DFT results

formula, space group, case, method, result, measured
NiCo2Te4, "Fd-3m, no. 227", -, PET-OMat-S (machine-learned potential), Hill shear modulus 31.08 GPa; Young's modulus E in the Hill approximation 83.22 GPa; elastic constant C11 135.7 GPa; elastic constant C12 61.17 GPa; elastic constant C44 27.53 GPa; Voigt-Reuss-Hill Poisson ratio ν_VRH 0.339, -
In2PSb, "P-4m2, no. 115", -, MACE-MPA-0 (machine-learned potential), Hill shear modulus 19.05 GPa; Young's modulus E in the Hill approximation 50.61 GPa; elastic constant C11 80.04 GPa; elastic constant C12 28.38 GPa; elastic constant C13 40.89 GPa; elastic constant C33 62.53 GPa, -
HfZrN2, "Fdd2, no. 43", -, PET-OMat-S (machine-learned potential), Hill shear modulus 141.6 GPa; Young's modulus E in the Hill approximation 354.2 GPa; highest Gamma-point phonon wavenumber of the calculated cell 626.1 cm^-1; relative energy E_rel (reference: P-6m2 ordering) 0.612 meV atom⁻¹; Voigt-Reuss-Hill Poisson ratio ν_VRH 0.251; longitudinal wave speed c_L in a polycrystal 6.412 km s⁻¹, -
Cd4STe3, "Pmm2, no. 25", with the lattice vectors of Hg4STe3, Stillinger-Weber (force field), Hill shear modulus 23.09 GPa; Young's modulus E in the Hill approximation 59.59 GPa; Voigt-Reuss-Hill Poisson ratio ν_VRH 0.290; longitudinal wave speed c_L in a polycrystal 3.689 km s⁻¹; v_t (polycrystal) 2.005 km s⁻¹; Debye temperature from elastic wave velocities 211.4 K, -
SnSiO4, "Pnc2, no. 30", -, rigid-ion Morse (force field), Hill shear modulus 106.6 GPa; Young's modulus E in the Hill approximation 265.9 GPa; Voigt-Reuss-Hill Poisson ratio ν_VRH 0.247; longitudinal wave speed c_L in a polycrystal 7.568 km s⁻¹; v_t (polycrystal) 4.386 km s⁻¹; Debye temperature from elastic wave velocities 661.2 K, -
zinc-blende MgSe, -, -, PBE+U, Hill shear modulus 16.33 GPa; Young's modulus E in the Hill approximation 43.74 GPa; elastic constant C11 72.23 GPa; elastic constant C12 24.74 GPa; elastic constant C13 39.19 GPa; elastic constant C33 57.84 GPa, -
MnS, "Cmc21, no. 36", -, DFT-r2SCAN, Hill shear modulus 17.42 GPa; Young's modulus E in the Hill approximation 47.65 GPa; largest on-site spin moment 4.137 Bohr magnetons; Voigt-Reuss-Hill Poisson ratio ν_VRH 0.368; longitudinal wave speed c_L in a polycrystal 4.968 km s⁻¹; v_t (polycrystal) 2.271 km s⁻¹, "MnS (α, Fm-3m): ordered moment 5 μB (for Mn, low temperature, neutron diffraction)"
wurtzite AlN, "P63mc, no. 186", -, DFT-PBEsol, Hill shear modulus 119.3 GPa; Young's modulus E in the Hill approximation 298.9 GPa; elastic constant C11 379.7 GPa; elastic constant C12 137.2 GPa; elastic constant C13 107.3 GPa, "shear modulus 137 GPa (ceramic, 298 K), Young's modulus 350 GPa (typical value), C11 410.5 GPa (single crystal, ultrasonic pulse-echo), C12 140 GPa, C13 100 GPa (wurtzite, 300 K)"
ScZrGa2, "Pmmm, no. 47", -, MACE-MPA-0 (machine-learned potential), Hill shear modulus 49.81 GPa; Young's modulus E in the Hill approximation 126.3 GPa; Voigt-Reuss-Hill Poisson ratio ν_VRH 0.268; longitudinal wave speed c_L in a polycrystal 5.085 km s⁻¹; v_t (polycrystal) 2.862 km s⁻¹; Debye temperature from elastic wave velocities 356.4 K, -
In3GaP4, "P-43m, no. 215", with the lattice vectors of In3GaAs4, PET-OMat-S (machine-learned potential), Hill shear modulus 30.60 GPa; Young's modulus E in the Hill approximation 69.76 GPa; elastic constant C11 62.43 GPa; elastic constant C12 17.23 GPa; elastic constant C44 37.48 GPa; Voigt-Reuss-Hill Poisson ratio ν_VRH 0.140, -
InAlPSb, "P3m1, no. 156", -, DFT-PBEsol, Hill shear modulus 28.87 GPa; Young's modulus E in the Hill approximation 74.43 GPa; elastic constant C11 101.0 GPa; elastic constant C12 41.65 GPa; elastic constant C13 30.67 GPa; elastic constant C33 121.9 GPa, -
Ca2ZrTiO6, "P4/mmm, no. 123", -, DFT-PBE, Hill shear modulus 91.47 GPa; Young's modulus E in the Hill approximation 231.4 GPa; elastic constant C11 282.6 GPa; elastic constant C12 130.7 GPa; elastic constant C13 82.48 GPa, -
cubic ZnS, -, -, PBEsol+U, Hill shear modulus 36.73 GPa; Young's modulus E in the Hill approximation 95.48 GPa; elastic constant C11 109.4 GPa; elastic constant C12 64.47 GPa; elastic constant C44 51.07 GPa, "shear modulus 31.5 GPa (sphalerite, 298 K, isotropic average), Young's modulus 74.5 GPa (zinc blende), C11 101 GPa (zincblende, single crystal, 298 K), C12 65.3 GPa (zincblende, 300 K), C44 46.2 GPa (cubic ZnS structure)"
B2 MgLa, "Pm-3m, no. 221", -, MACE-MPA-0 (machine-learned potential), Hill shear modulus 22.78 GPa; Young's modulus E in the Hill approximation 57.06 GPa; elastic constant C11 54.11 GPa; elastic constant C12 30.50 GPa; elastic constant C44 35.31 GPa; Voigt-Reuss-Hill Poisson ratio ν_VRH 0.252, -
RbSn2N3O12, "R-3, no. 148", -, MACE-MPA-0 (machine-learned potential), Hill shear modulus 49.46 GPa; Young's modulus E in the Hill approximation 123.1 GPa; elastic constant C11 131.5 GPa; elastic constant C12 41.71 GPa; elastic constant C13 53.90 GPa; elastic constant C33 168.5 GPa, -
In3GaSe3S, "P3m1, no. 156", -, PET-OMat-S+D3(BJ) (machine-learned potential), Hill shear modulus 15.46 GPa; Young's modulus E in the Hill approximation 39.47 GPa; elastic constant C11 71.53 GPa; elastic constant C12 23.27 GPa; elastic constant C13 12.04 GPa; elastic constant C33 41.07 GPa, -